Simulation summary

According to r²SCAN+rVV10, triclinic zinc beryllium vanadium nitride Zn₂Be₄V₃N₉ [P1] has a crystallographic density D_x of 4.34 g/cm³ and a cohesive energy of the solid of 5.21 eV atom⁻¹. At the r²SCAN level, antiperovskite Ni₃CdC shows a ΔE_f of 0.0 eV atom⁻¹. According to r²SCAN+U, orthorhombic calcium cobalt vanadium oxide Ca₂CoVO₅ [Ima2] has a magnetic moment per atom of 0.0 Bohr magnetons per atom. At the r²SCAN level, NaCu3V4O12 [Im-3] shows a magnetic moment per atom of 0.0 Bohr magnetons per atom. According to HSE06, Ba2SrV2O8 [R3m] has a computed min. direct gap of 5.52 eV. According to r²SCAN+U, monoclinic lithium cobalt iron oxide Li₄CoFe₃O₈ [C2/m] has a crystallographic density D_x of 4.37 g/cm³. According to r²SCAN+D4, monoclinic C₃S₂Cl₄ [Pc] has a crystallographic density D_x of 1.97 g/cm³ and a signed distance to the hull of all other phases (positive above) of 146 meV per atom. According to PBE, hexagonal Y-Ni compound YNi₂ [P6/mmm] has a maximum local moment m_max of 0.24 Bohr magnetons, a saturation magnetic polarisation J_s of 0.00 T, a magnitude of the spin polarisation of the Fermi-level density of states of 0.0 % and an E(lowest non-FM order) − E(FM) of -1.1 meV per magnetic atom. At the r²SCAN+U level, tetragonal silver palladium chromium fluoride AgPdCrF₆ [P4₂nm] shows a max. AM spin splitting of 0.11 eV, a mean altermagnetic band splitting of 0.020 eV and an energy of the lowest non-altermagnetic order relative to the lowest altermagnetic order of 2.6 meV per magnetic atom. At the PBE+U level, monoclinic lanthanum actinium iron oxide LaAc₃Fe₄O₁₂ [Pm] shows a maximum local moment m_max of 3.82 Bohr magnetons, a saturation magnetic polarisation J_s of 0.00 T and an E(lowest non-FM order) − E(FM) of -286 meV per magnetic atom. According to r²SCAN+U+rVV10, orthorhombic beryllium manganese iodide Be₂MnI₆ [Ibam] has a crystallographic density D_x of 4.28 g/cm³ and a signed distance to the hull of all other phases (positive above) of 38 meV per atom. According to r²SCAN+U, tetragonal manganese fluoride MnF₃ [I4/m] has a maximum local moment m_max of 3.33 Bohr magnetons, a saturation magnetic polarisation J_s of 0.85 T and an E(lowest non-FM order) − E(FM) of 15 meV per magnetic atom. In the lab, MnF3 (monoclinic, C2/c) shows an ordered moment of 4 μB (for Mn, 4.2 K). At the r²SCAN level, hexagonal sodium copper cobalt oxide NaCuCo₂O₄ [P6₃/mmc] shows a magnetic moment per atom of 0.0 Bohr magnetons per atom. According to r²SCAN+U, monoclinic lanthanum nickel scandium oxide La₂NiScO₆ [P2₁/c] has a crystallographic density D_x of 6.41 g/cm³ and a signed distance to the hull of all other phases (positive above) of 39 meV per atom. At the r²SCAN level, EuAuGe [P63/mmc] shows a K_0 of 65 GPa. At the r²SCAN level, CaNbO3 [Pnma] shows a volume of 12 A^3/atom.